Calculated properties

Q: What does DFT-HSE06 give for tetragonal CuAl₈ (I4/mmm, No. 139)?
A: The energy of formation is -0.02 eV/atom.

Q: What does DFT-r2SCAN give for monoclinic La₄GeAsTe₂ (P2/m, No. 10)?
A: The energy of formation is -1.72 eV/atom.

When unstrained Ga2Se3 (β, Cc) is measured, the band gap is 1.98 eV (300 K, electrical).
Task: estimate the DFT-HSE06 result for β-Ga2Se3 (Cc) (-2% uniaxial strain along [001]).
Answer: calculated smallest direct gap 2.123 eV

Task: estimate the mBEEF result for SnBr4 (C2/c) (at 8 GPa).
Answer: mean electron mass 0.55 m_e